Computed values

Compound, Space group, Functional, Result
Br5CsMo2O, "P4/mmm, tetragonal", r²SCAN+U+rVV10, magnetization M 0.00 Bohr magnetons per atom
Br3GaGe, "R3c, rhombohedral", vdW-DF-cx, atomic volume 31.0 Å³/atom
elpasolite Cs2F6InNa, -, DFT (r2SCAN), "Debye average elastic wave velocity (vm) 2.35 km/s; maximum sound velocity over all directions 3.84 km/s; minimum sound velocity over all directions 1.98 km/s; polycrystalline specific acoustic impedance ρv_L 18.5 MRayl; κ_min (Cahill, 300 K) 0.62 W m⁻¹ K⁻¹"
BrGeN, "Pca2_1, orthorhombic", r²SCAN+rVV10, sliding barrier ΔE_slide 3.93 meV/Å²; sliding barrier ΔE_slide (larger value if there are two inequivalent gaps) 3.93 meV/Å²
Co2FeInSe4, "I2_12_12_1, orthorhombic", "PBE, unrelaxed", mean altermagnetic band splitting calculated with PBE 0.050 eV; largest altermagnetic band splitting calculated with PBE 0.29 eV; PBE current spin polarization along the optimal direction 15 %; largest on-site moment m_max in GGA-PBE 2.86 μ_B
Bi2ClF3O, "P-1, triclinic", r²SCAN+rVV10, ΔEf -2.11 eV/atom
hexagonal CoS, -, DFT (r2SCAN), current spin polarization along the optimal direction 0.0 %; largest altermagnetic band splitting 0.00 eV; mean altermagnetic band splitting 0.000 eV; stabilization energy of the best altermagnetic state over the best non-altermagnetic state -150.7 meV per magnetic atom
AgCO3, "Pmn2_1, orthorhombic", constrained RPA (on PBEsol's bands without spin), constrained-RPA on-site interaction U for the frontier d manifold 2.7 eV; U/W for the frontier d manifold in the constrained random-phase approximation 1.61; ratio (cost of electron transfer between two ions)/(orbital broadening by hopping) 1.60